Computed values

DFT (PBEsol) predicts that a Sb substitutional on S (Sb_S) (site 3 of 7) in a sheet of ordered WS1.4Se0.6 (1 in 14) has an IP of 5.28 eV.
r2SCAN meta-GGA gives the (010) face of Al5NAs4 [Cm] (7.7 Å film) an IP of 5.54 eV.
r2SCAN+D3(BJ)-ATM gives the (100) face of BaMgBiF [P4/nmm] (7.0 Å film) an IP of 3.32 eV.
r2SCAN meta-GGA predicts that the (100) surface of NiSb2O6 [P42/mnm] (7.0 Å film) has an IP of 7.47 eV.
r2SCAN meta-GGA gives the (110) face of perite PbBiO2Cl (10.2 Å film) an IP of 5.53 eV.
HSE06 hybrid DFT gives the (110) face of CaGaI3 [C2/m] (19.4 Å film) an IP of 6.28 eV.
HSE06+D3 gives a two-dimensional (2D) nanosheet of Na2PdCl6 [R-3] (1 layer) an IP of 8.86 eV.
DFT-LDA gives the (010) surface of Mg2C3 [C2/m] (14.0 Å film) an IP of 4.44 eV.
DFT-LDA predicts that the (100) face of ordered CuIn0.5Al0.5SSe [C2] (8.3 Å film) has an IP of 4.81 eV.
r2SCAN+D4 predicts that a sheet of C3N2H4I [C2/m] (1 layer) has an IP of 5.77 eV.
DFT (PBEsol) gives the (010) surface of Mg6S5Se [C2/m] (5.5 Å film) an IP of 4.62 eV.
r2SCAN+D4 gives the (010) face of ordered Cd0.2Hg0.8S0.2Se0.8 [Imm2] (8.6 Å film) an IP of 5.63 eV.
HSE06 hybrid DFT gives the (100) face of avogadrite (KBF4) (13.0 Å film) an IP of 9.67 eV.
DFT (PBEsol) gives a (11-20) slab of KIrS2 (about 11 Å thick (on the ordered crystal's own axes), with Ag for the outermost K) an IP of 5.06 eV.
r2SCAN meta-GGA gives the (11-20) face of MgBeZn2Te4 [P3m1] (4.2 Å film) an IP of 6.04 eV.
DFT-LDA gives the (0001) face of SrAg2S2 [P-3m1] (13.8 Å film) an IP of 4.95 eV.